formula; symmetry; method; lowest zone-centre optic mode frequency (negative when imaginary) [cm⁻¹]
Cl5CuFr2; #123; HSE06 hybrid DFT; 34.90